First-principles data

amorphous In-Ga-Zn-O (In:Ga:Zn = 5:1:3), In atom (bonded to 6 O; 3.57 Å from the defect) at interstitial H (charge -1; as H on metal; nearest metals In at 2.0 Å, In at 2.0 Å, Zn at 2.6 Å, Zn at 3.0 Å and Ga at 3.2 Å); LAK on r²SCAN geometries (remark: such values missed their lab check, which had only other elements; a learned potential made the glass; usually not the lowest form at this charge; the sign means little, as η is near 1); C_Q (e²qQ/h) of ¹¹⁵In: 139 MHz
rutile titanium dioxide in No. 136, Ni<sub>Ti</sub> defect, charge -1, spin 1/2, about C2h symmetry, nucleus: Ni with 6 O at 1.91 to 2.05 Å, part of the defect and with the most spin; r²SCAN on HSE06 geometries; net unpaired spin inside the atomic Voronoi polyhedron: 0.912 electrons
cubic gallium arsenide, W<sub>i</sub> defect, charge +3, spin 3/2, about Td symmetry, nucleus: W with 4 Ga at 2.69 to 2.70 Å and 6 As at 2.80 to 2.81 Å, part of the defect and with the most spin; PBEsol on HSE06 geometries (remark: transition-metal guests' couplings missed their lab check; the orbital term is left out, and may be large; the isotropic part lacks core polarization); anisotropic ¹⁸³W hyperfine coupling constant b (A∥ = a + 2b): 0.00 MHz
amorphous In-Ga-Zn oxide (In:Ga:Zn = 1:1:4), Zn atom (neighbours O at 1.97, 2.04, 2.06 and 2.37 Å; H at 1.78 Å; nearest metal Zn at 2.98 Å; 1.78 Å from the defect) at an O vacancy holding two H (charge +2; as one H on metal and a hydroxyl; the missing O was bonded to 2 In and 2 Zn; nearest metals In at 1.9 Å, Zn at 2.1 Å, Zn at 2.2 Å, Ga at 3.1 Å and In at 3.2 Å); r2SCAN (remark: not checked against measurements; a learned potential made the glass; without the cell's charged background, about 0.2 eV higher per unit of positive charge; with the core hole its sign may differ); ΔE<sub>B</sub>(Zn 1s, initial state) with respect to the pristine-film Zn average: 0.77 eV; initial-state Zn 1s core-level binding energy shift relative to the same atom in the defect-free structure: 0.60 eV
α-cristobalite SiO<sub>2</sub>(101) with OSiMe3 and OH coverages of 2.4 and 2.4 nm⁻², C atom (in a molecule with no bond to the surface; bonded to 3 H and C) of intact adsorbed BuOH, at a coverage of 0.61/nm²; HSE06 ΔSCF on r²SCAN+rVV10 geometries (remark: its lab check passed, but had no case like this; one of several forms of this termination); E<sub>B</sub>(C 1s) (adsorbate-free surface E<sub>vac</sub> = 0, calibrated to one experimental line): 289.67 eV
Sn at the coincidence-site interface formed by Mo(110) and wurtzite-type AlN(000-1) with N termination, solute coverage 1 atom per 0.84 nm², 6:5 coincidence cell, 19.5° rotation, AlN strained 1.4% and -0.6%; r2SCAN (remark: this method missed its lab check; an idealized interface, with no sites tried inside the AlN); Rice-Wang strengthening energy per solute atom (positive = strengthening, negative = embrittling), solute remaining on the Mo surface: -2.16 eV; areal change in interface separation energy caused by the solute, solute left on the Mo surface: -0.41 J/m²
oxidative attack of Cl<sub>2</sub> on the Ga–As bond of the Ga(OH)<sub>2</sub>(H<sub>2</sub>O)–AsH<sub>2</sub> cluster model of GaAs in water, 3 additional explicit water molecules, 1 M etchant, stepwise oxidation; ωB97M-V/SMD//B3LYP-D4 (remark: this method missed its lab check; no saddle was found, so a constrained structure stands in for it; includes the metal's uptake of water; the metal may hold too few waters); electronic energy of the first transition state relative to the separated reactants (As-Cl forms and Cl-Cl breaks): -61.8 kJ/mol
amorphous gallium zinc oxide with an atomic Ga:Zn ratio of 1:2, Zn atom (with a share of the trapped electrons; neighbours O at 1.94, 2.02 and 2.20 Å; nearest metal Ga at 2.60 Å; 1.49 Å from the defect) at an O vacancy (charge 0; the missing O was bonded to 1 Ga and 3 Zn; nearest metals Zn at 1.5 Å, Ga at 1.7 Å, Zn at 2.2 Å, Zn at 2.2 Å and Zn at 3.3 Å); LAK ΔSCF on r²SCAN geometries (remark: not checked against measurements; a learned potential made the glass); XPS chemical shift ΔE<sub>b</sub> of the Zn 2p level relative to its mean in the defect-free film: -0.10 eV
Nb<sub>4</sub>N<sub>3</sub> in No. 139, Bi<sub>Nb</sub> defect, most stable of the symmetry-inequivalent sites; r2SCAN (remark: not checked against measurements); dissolution energy of Bi with elemental bulk Bi and Nb as reference states: 5.99 eV
OsAl in No. 221, diffusion of interstitial phosphorus, P2 atmosphere at 1 bar, treated as a dilute solid solution with no compound precipitation; PBEsol + harmonic transition-state theory on rescaled r²SCAN geometries and vibrations (remark: not checked against measurements); log10 permeability in atoms/(m·s) at 100 °C: -22.3; log10 permeability in atoms/(m·s) at 400 °C: -4.5; log10 permeability in atoms/(m·s) at 800 °C: 3.9
amorphous indium zinc oxide with an atomic In:Zn ratio of 1:2, In atom (with a share of the trapped electrons; neighbours O at 2.09, 2.11 and 2.13 Å; nearest metal Zn at 2.74 Å; 1.59 Å from the defect) at an O vacancy (charge 0; the missing O was bonded to 2 In and 1 Zn; nearest metals In at 1.6 Å, Zn at 1.6 Å, In at 2.1 Å, Zn at 2.9 Å and Zn at 3.2 Å); r²SCAN ΔSCF (remark: not checked against measurements; a learned potential made the glass); XPS chemical shift ΔE<sub>b</sub> of the In 3d level relative to its mean in the defect-free film: 0.05 eV
clean β-Si<sub>3</sub>N<sub>4</sub>(0001) surface, surface N atom (bonded to 3 Si; 0.4 Å below the adsorbate-free surface's top heavy atom) beside reacted CHF3 (split into CHF (on N) and 2 × F (on Si)), at a coverage of 0.67/nm²; PBEsol ΔSCF on r²SCAN+rVV10 geometries (remark: its lab check passed, but had no case like this; the surface is metastable, as it has a lower form; other products may be lower); E<sub>B</sub>(N 1s) (adsorbate-free surface E<sub>vac</sub> = 0, calibrated to one experimental line): 403.48 eV; N 1s binding energy shift relative to the substrate peak: 0.67 eV
HfO<sub>2</sub> (hafnium oxide) in No. 29, Sr<sub>Hf</sub>-Sr<sub>Hf</sub> associate, charge 0, spin 1, about C1 symmetry, nucleus: Hf with 7 O at 2.02 to 2.27 Å, 4.01 Å from the atom with the most spin; HSE06 (remark: the electron may be partly the host's own; the isotropic part lacks core polarization); ¹⁷⁷Hf Fermi contact hyperfine interaction: 12.4 MHz; ¹⁷⁷Hf anisotropic hyperfine parameter b (A∥ = a + 2b): 2.91 MHz
amorphous indium zinc oxide with an atomic In:Zn ratio of 1:3, Zn atom (bonded to 5 O; 3.14 Å from the defect) at an O vacancy holding two H (charge 0; as two H on metals; the missing O was bonded to 1 In and 3 Zn; nearest metals In at 2.0 Å, Zn at 2.1 Å, Zn at 2.1 Å, Zn at 2.3 Å and In at 3.3 Å); r2SCAN (remark: not checked against measurements; a learned potential made the glass; with the core hole its sign may differ); ΔE<sub>B</sub>(Zn 1s, initial state) with respect to the pristine-film Zn average: -0.13 eV; initial-state Zn 1s core-level binding energy shift relative to the same atom in the defect-free structure: 0.01 eV
reaction Ta(CH<sub>3</sub>)<sub>3</sub>Cl<sub>2</sub>* → Ta(CH<sub>3</sub>)<sub>3</sub>Cl* + Cl* on Si-terminated TaSi<sub>2</sub>(10-12) precovered with 7.9 Cl per nm², 1.53 nm² surface supercell; rev-vdW-DF2 (remark: this method missed its lab check on clean surfaces' barriers; the layer has a lower arrangement that the search missed; the surface itself rearranges; counts from the reactant's rearranged layer; the top may be too high, as its layer is in a higher form than the reactant's; may include a further rebuilding of the surface; no saddle was found on the path; it binds differently on the clean surface); shift in the gas-referenced energy maximum of the proposed path relative to the clean surface: 1.81 eV
Cu(dmap)2 adsorbed on Al/Cu-terminated θ-CuAl2(101), dmap: 1-dimethylamino-2-propoxide; r²SCAN+rVV10//rev-vdW-DF2 (remark: the same calculation in rev-vdW-DF2 missed its lab check; a bond is so stretched that an adsorbate may be little more than its pieces; some starts fell apart, so it may be short-lived); ΔE<sub>ads</sub> (negative for stable adsorption): -4.27 eV; formation energy with Cu(s), CH<sub>4</sub>(g), H<sub>2</sub>O(g), NH<sub>3</sub>(g) and H<sub>2</sub>(g) as reference species: 7.26 eV
pristine Ir(111), C atom (bonded to O and Co; one of 2 alike) of intact adsorbed dicobalt hexacarbonyl tert-butylacetylene, at a coverage of 0.63/nm²; RPBE ΔSCF on r²SCAN+rVV10 geometries (remark: its lab check passed, but had no case like this; partly dissociated, with a bond stretched by over 18%; at best metastable, as a reacted form is lower); C 1s BE (vs. E<sub>F</sub>, one-point calibration to experiment): 285.58 eV
amorphous indium gallium oxide with an atomic In:Ga ratio of 2:1, O atom (bonded to 3 In and 1 Ga; 3.49 Å from the defect) at interstitial H (charge -1; as H on metal; nearest metals In at 1.8 Å, In at 1.8 Å, Ga at 3.0 Å, Ga at 3.1 Å and In at 3.3 Å); r2SCAN (remark: not checked against measurements; a learned potential made the glass; usually not the lowest form at this charge; without the cell's charged background, about 0.2 eV higher per unit of positive charge; with the core hole its sign may differ); ΔE<sub>B</sub>(O 1s, initial state) with respect to the pristine-film O average: 0.63 eV; initial-state O 1s core-level binding energy shift relative to the same atom in the defect-free structure: 0.10 eV
Ti<sub>2</sub>AlN in No. 194, Mₙ₊₁AXₙ structure, (0001) plane sheared along [1-100], remaining stresses relaxed to zero; r2SCAN; true shear stress at a shear strain of 1.4%: 1.94 GPa; true shear stress at a shear strain of 3.5%: 4.77 GPa; true shear stress at a shear strain of 7%: 9.03 GPa; true shear stress at a shear strain of 10.5%: 12.1 GPa; true shear stress at a shear strain of 12.2%: 12.7 GPa; true shear stress at a shear strain of 12.7%: 12.7 GPa
amorphous In-Zn oxide (In:Zn = 2:1), O atom (neighbours Zn at 2.04 Å (which has 4 O), In at 2.12 Å (5 O), In at 2.31 Å (5 O); 2.66 Å from the defect) at interstitial H (charge -1; as H on metal; nearest metals In at 1.9 Å, In at 2.0 Å, In at 2.2 Å, In at 3.0 Å and Zn at 3.3 Å); r2SCAN (remark: such values missed their lab check; a learned potential made the glass; usually not the lowest form at this charge; includes a lasting rearrangement of the glass); C_Q(¹⁷O): -3.41 MHz; asymmetry parameter η of the electric field gradient tensor: 0.79
B_C + H near the 4H-SiC/SiO<sub>2</sub> interface (polar faces), 1.3 Å from the SiO<sub>2</sub>/4H-SiC(0001) Si-face interface (interface 1), on the 4H-SiC side; HSE06 (remark: one site in one model; its depth differs with its charge; this method missed its lab check); +1/0 trap level above the valence band edge of 4H-SiC: 0.08 eV
Pb<sub>2</sub>ZrTiO<sub>6</sub> (PZT 50/50) in No. 160, Rh<sub>Zr</sub> defect; r2SCAN; rhodium Bader net charge at a total defect charge of +2: 1.91 e; rhodium Bader net charge at a total defect charge of +1: 1.80 e; rhodium Bader net charge at a total defect charge of 0: 1.62 e; rhodium Bader net charge at a total defect charge of -1: 1.37 e; rhodium Bader net charge at a total defect charge of -5: 0.01 e
reaction TaCp(CO)3* → TaCp(CO)2* + CO* on N-terminated ε-TaN(10-11); harmonic transition-state theory on r²SCAN+rVV10//rev-vdW-DF2 (remark: the same calculation in rev-vdW-DF2 missed its lab check on barriers; a pose with a barely broken bond is lower; the saddle has no imaginary mode on a rigid slab; an earlier saddle may be higher); log10 of the reverse rate constant in s⁻¹ at 300 °C, per site at unit coverages: 7.2
reaction Ru(cymene)(tmm)* → Ru(CH2C(CH)CH2)(cymene)* + H* on Ru(0001) precovered with 1.9 tmm per nm², 1.59 nm² cell, cymene: p-cymene, tmm: trimethylenemethane; harmonic transition-state theory on r²SCAN+rVV10//rev-vdW-DF2 (remark: the same calculation in rev-vdW-DF2 missed its lab check on clean surfaces' barriers; the barrier may be too low, as DFT didn't follow the whole path; may be too fast, as any rise to the separated fragments isn't counted); log₁₀ of the forward rate constant k<sub>f</sub> (s⁻¹) at 200 °C: 11.7; log₁₀ of the forward rate constant k<sub>f</sub> (s⁻¹) at 300 °C: 11.7; log₁₀ of the forward rate constant k<sub>f</sub> (s⁻¹) at 400 °C: 11.7